Computed values

trigonal Zn<sub>3</sub>Ir<sub>2</sub> [P-3m1] was studied in BEEF-vdW, where its Hill shear modulus equals 44.20 GPa, its isotropic Young's modulus in the Voigt–Reuss–Hill (VRH) scheme equals 119.2 GPa, its C<sub>11</sub> equals 198.2 GPa, its C<sub>12</sub> equals 108.0 GPa, its C<sub>13</sub> equals 71.48 GPa and its C<sub>33</sub> equals 287.8 GPa.